Calculated properties

With PBEsol, we obtain for SrCuZnGe2 (I-4m2) a bulk modulus of 74 GPa.
With HSE06, we obtain for Cd$_{2}$RuZr$_{6}$ (P$\bar{6}$2m) a bulk modulus of 97 GPa.